tricobalt boride (space group Pnma), (121) surface by r2SCAN => work function 4.76 eV